| crystal | case | theory | remark | mean number of cations bound to N | mean bond length of N [Å] | mean Bader charge of N [e] | mean number of cations bound to F | mean bond length of F [Å] | mean Bader charge of F [e] |
|---|---|---|---|---|---|---|---|---|---|
| substrate-free Hf0.5Zr0.5O2 film 6 cation layers thick, cut parallel to the (101) plane of the tetragonal P42/nmc crystal | indexed on a 3.6 × 3.6 × 5.2 Å cell, Hf and Zr in alternate planes, bare, doped with 1 N for O and 1 F for O per 45 Å² cell, dopants in the outermost cation layer | r²SCAN+rVV10 | not checked against measurements; the doped film is only metastable | 4 | 2.100 | -1.65 | 2 | 2.290 | -0.82 |